Computed values

grain boundary diffusion of Ti along the Σ5 (210)[001] symmetric tilt grain boundary in fcc Rh; r2SCAN (remark: this method missed its lab check); energy change on segregation from the lowest-energy site in bulk Rh (negative if energetically favourable) -0.07 eV
Cl diffusion along the coincidence interface of Rh(111) with two sheets of graphene, matched at 13:16 surface cells, rotated by 13.9°, graphene strained by -1.6% and -1.6%; rev-vdW-DF2 (remark: the same calculation in r2SCAN missed its lab check; an idealized interface); energy change on segregation from the lowest-energy site in bulk Rh (negative if energetically favourable) -2.84 eV
Bi interface diffusion at the Rh(111) ∥ α-Al<sub>2</sub>O<sub>3</sub>(0001) CSL interface (Al-terminated), 3:1 coincidence cell, rotation angle 30°, Al<sub>2</sub>O<sub>3</sub> strained by -2.2% and -2.2%; RPBE (remark: the same calculation in r2SCAN missed its lab check; an idealized interface; the cell's two interfaces act on each other across the thin layer); energy change on segregation from the lowest-energy site in bulk Rh (negative if energetically favourable) -1.35 eV
Cu diffusion along the coincidence interface of Rh(111) with β-Si3N4(0001), matched at 25:3 surface cells, rotated by 30°, Si3N4 strained by 2% and 2%; PBEsol (remark: the same calculation in r2SCAN missed its lab check; an idealized interface); energy change on segregation from the lowest-energy site in bulk Rh (negative if energetically favourable) -0.58 eV
Ru diffusion along the Rh(111)/Ti-terminated TiN(111) coincidence interface, 16:13 coincidence cell, rotation angle 13.9°, TiN strained by -0.4% and -0.4%; RPBE (remark: the same calculation in r2SCAN missed its lab check; an idealized interface; metastable, as the host can rebuild around the defect; not relaxed in its magnetic state); energy change on segregation from the lowest-energy site in bulk Rh (negative if energetically favourable) 0.08 eV
Bi diffusion along the Rh(111)/O-terminated α-quartz SiO<sub>2</sub>(0001) coincidence interface, 13:4 coincidence cell, rotation angle 13.9°, SiO<sub>2</sub> strained by -1.5% and -1.5%; PBEsol (remark: the same calculation in r2SCAN missed its lab check; an idealized interface; metastable, as the host can rebuild around the defect; the defect probably lies lower away from the interface); energy change on segregation from the lowest-energy site in bulk Rh (negative if energetically favourable) -1.88 eV
C diffusion along the coincidence interface of Rh(111) with Ta-terminated WC-type TaN(0001), matched at 16:13 surface cells, rotated by 13.9°, TaN strained by 1.5% and 1.5%; r2SCAN (remark: this method missed its lab check; an idealized interface; metastable, as the host can rebuild around the defect); energy change on segregation from the lowest-energy site in bulk Rh (negative if energetically favourable) -0.78 eV